DFT results

[r2SCAN+U] NpBaO₃ (No. 221): largest spin moment within a sphere = 2.59 μB
[DFT-r2SCAN] TaIrCsO₆ (No. 74): largest spin moment within a sphere = 1.01 μB, best other order less best altermagnet = -33 meV per magnetic atom
[DFT-r2SCAN] InCoZr (No. 51): largest spin moment within a sphere = 1.26 μB, best other order less best altermagnet = -14 meV per magnetic atom
[DFT-r2SCAN] Na₅Cm₄Si₄O₁₆F (No. 82): largest spin moment within a sphere = 6.41 μB, mean spin splitting in the top 1 eV of filled states = 0.008 eV, mean spin splitting in the bottom 1 eV of empty states = 0.005 eV, best other order less best altermagnet = -0.1 meV per magnetic atom
[DFT-r2SCAN] Al₂Mn₂YC (No. 123): largest spin moment within a sphere = 2.60 μB, best other order less best altermagnet = -146 meV per magnetic atom
[DFT-r2SCAN] LaMn2PN (Cmcm): largest spin moment within a sphere = 3.05 μB, best other order less best altermagnet = -83 meV per magnetic atom
[r2SCAN+U+rVV10] MnRbI₃ (No. 2): largest spin moment within a sphere = 4.46 μB
[r2SCAN+U] TiNaF₄ (No. 60): largest spin moment within a sphere = 0.69 μB, best other order less best altermagnet = 0.0 meV per magnetic atom
[DFT-r2SCAN] CoFe₄Si (No. 123): largest spin moment within a sphere = 2.94 μB
[DFT-r2SCAN] CuPd₆Cr (No. 123): largest spin moment within a sphere = 3.31 μB
[DFT-r2SCAN] AgCe₃S₆ (No. 36): largest spin moment within a sphere = 0.57 μB, mean spin splitting in the top 1 eV of filled states = 0.003 eV, mean spin splitting in the bottom 1 eV of empty states = 0.004 eV, best other order less best altermagnet = 0.0 meV per magnetic atom
[r2SCAN+U+rVV10] BiFe2Cl8 (C2/m): largest spin moment within a sphere = 3.65 μB